Simulation summary

Al10 Ta1 W1 (P312, #149) was studied in PET-OMat-S (machine-learned potential), where its B0 equals 112 GPa.